Simulation summary

H-terminated Si(100)-(2×1) (one H per dimer atom) after addition of 0.8 HCl per nm², recoil ejection of SiH2 from the surface, one run with SiH2 recoiling as a unit at an initial 6.438 eV along the outward normal, bound to the surface by 2 Si–Si bonds, its Si starting 1.78 Å below the uppermost atom, 1.18 nm² supercell at 0 K / r²SCAN molecular dynamics / local moment μ(SiH2) (within atomic spheres, t = 220.36 fs): 0.00 μB
Si0.5Ge0.5(100)-(2×1):H surface (initially one H per dimer atom) with HCl added at a coverage of 1.6 nm⁻², recoil ejection of SiH2 from the surface, kick along the outward normal to the group SiH2 as a whole, which has 1 Si-Si and 1 Si-Ge bonds to the surface and whose Si lies 1.87 Å below the highest atom, 1.22 nm² cell at 0 K, one trajectory after a recoil of 5.673 eV / r²SCAN molecular dynamics / local moment μ(SiH2) (within atomic spheres, t = 182.15 fs): 0.00 μB